Computed values

Crystal & Space group & Case & Functional & QTAIM charge of Mo in the ground-state configuration [e] & Mo magnetic moment in the lowest-energy configuration [Bohr magnetons] & Ground-state relaxation volume [Å^3] & Minimum Mo-Ru distance in the ground state [Å] & Minimum Mo-Al distance in the ground state [Å] \\
\hline
Ru2Al3 & I4/mmm & Mo migration by the vacancy mechanism, on Ru's site, paired with a vacancy of Ru & r2SCAN & -1.19 & 0 & 3.7 & 2.46 & 2.63 \\